First-principles data

crystal; symmetry; case; functional; remark; net spin magnetic moment per cell [μB]; maximum local spin moment [μB]
GdTaO4; No. 13; Co on the Ta site (Co_Ta), 1 in 4; DFT-PBEsol; -; 30; 6.870
cubic CsCdCl3; Pm-3m; neutral Cs vacancy, 35-atom cell; DD-RSH-CAM; doubtful; 0.250; 0.014
CaP2O4H4; C2/c; Cl substituting for O (2-fold site), 1 in 16; rVV10; -; 1; 0.178
Cu2SiS3; Cmc21; Sn substituting for Cu, 1 in 12; TASK; -; 0.993; 0.242